At the DFT-r2SCAN level, the AlAs₂B₂P (100) surface in Imm2, #44 (7.0 Å slab) shows an electron affinity of 4.83 eV.

According to r2SCAN+D3(BJ)-ATM, the (11-20) surface of Sc6TeO12 in R-3 (9.2 Å film) has an electron affinity of 1.66 eV.

According to vdW-DF2, the GaN₄PZn₂ (100) surface in I4̄, #82 (11.1 Å slab) has an electron affinity of 5.91 eV.

At the DFT-HSE06 level, the BiCaIO₂ (100) surface in I4mm, #107 (4.0 Å slab) shows an electron affinity of 2.69 eV.

At the DFT-PBEsol level, a sheet of ordered InSe₀.₇₅S₀.₂₅ (remark: doubtful) shows an electron affinity of 4.35 eV.

At the SOGGA level, the CdGaNO (010) surface in Pca2₁, #29 (13.8 Å slab) shows an electron affinity of 4.18 eV.

At the DFT-HSE06 level, the ClH₂NdO₂ (010) surface in P2₁/m, #11 (3.8 Å slab) shows an electron affinity of 1.80 eV.

According to DFT-HSE06, the (010) surface of Ag2HgSiS3Se in Cm (7.9 Å film) has an electron affinity of 4.16 eV.

According to SOGGA, the AgCl₃Mg (112̄0) surface in R3̄, #148 (6.5 Å slab) has an electron affinity of 3.83 eV.

According to DFT-PBEsol, the (001) surface of ScCrO3 in Pnma (7.5 Å film) (remark: not the ground state) has an electron affinity of 3.93 eV.

According to optB88-vdW, the O₂Sr (100) surface in Immm, #71 (18.9 Å slab) has an electron affinity of 1.59 eV.

According to SOGGA, the Au₂Se₄SnSr (010) surface in I222, #23 (11.8 Å slab) has an electron affinity of 4.16 eV.

At the rev-vdW-DF2 level, Sn substituting for Ga in a sheet of GaAlSe3 (1 in 6) shows an electron affinity of 5.52 eV.

At the r2SCAN+D3(BJ) level, a sheet of Br₄MnPb in P2/m, #10 (3 monolayers) shows an electron affinity of 3.64 eV.

According to DFT-HSE06, the BiInTe₂ (112̄0) surface in R3̄m, #166 (4.5 Å slab) has an electron affinity of 3.67 eV.

At the optB88-vdW level, the AuC₂K (110) surface in P4/mmm, #123 (12.0 Å slab) shows an electron affinity of 3.26 eV.

According to DFT-r2SCAN, the (010) surface of SrCuCo2F8 in Cmmm (10.8 Å film) has an electron affinity of 5.64 eV.

At the r2SCAN+D4 level, the Al₂As₅GaIn₂ (010) surface in Imm2, #44 (4.1 Å slab) shows an electron affinity of 3.66 eV.

At the DFT-HSE06 level, the AuBr₅La₄ (010) surface in C2/m, #12 (4.1 Å slab) shows an electron affinity of 2.64 eV.

At the DFT-r2SCAN level, the BaKSb (112̄0) surface in P6₃/mmc, #194 (6.0 Å slab) shows an electron affinity of 2.12 eV.

According to HISS, a sheet of Bi₂PoSe₂ in R3m, #160 (2 monolayers) (remark: doubtful) has an electron affinity of 5.95 eV.

At the PBEsol+D3(BJ) level, the H₄K₂Mg (001) surface in I4/mmm, #139 (13.4 Å slab) shows an electron affinity of 0.69 eV.

According to DFT (LDA), a (100) film of SrTiN2 (about 10 Å thick, with Hf for the outermost Ti) has an electron affinity of 2.30 eV.

At the DFT-HSE06 level, the ordered YAs₀.₅Sb₀.₅ (112̄0) surface in P6₃/mmc, #194 (4.2 Å slab) shows an electron affinity of 3.90 eV.

At the DFT-PBEsol level, the H₂PdRb₂ (001) surface in I4/mmm, #139 (12.7 Å slab) shows an electron affinity of 0.83 eV.

According to HLE16, a (001) film of LuVO4 (about 8 Å thick (on the ordered crystal's own axes), with S for the outermost O) has an electron affinity of 7.55 eV.

According to DFT-PBEsol, the ordered Ge₀.₂₅Si₀.₇₅ (100) surface in P4̄m2, #115 (9.7 Å thick hydrogen-passivated film) has an electron affinity of 3.67 eV.

According to DFT (LDA), a sheet of CdCl2 in R-3m (5 layers) has an electron affinity of 4.80 eV.

At the OFR2 level, the β-F₆Na₂Th (101̄0) surface (10.4 Å slab) shows an electron affinity of 1.18 eV.

At the DFT-HSE06 level, a (11-20) film of F₆KRh (around 8 Å in thickness) (remark: doubtful) shows an electron affinity of 7.77 eV.

At the DFT (LDA) level, the (100) surface of AcHO2 in P21/m (17.3 Å film) shows an electron affinity of 1.88 eV.

At the PBEsol+D3(BJ) level, the (010) surface of SrTlO2Br in P21/m (8.7 Å film) shows an electron affinity of 3.53 eV.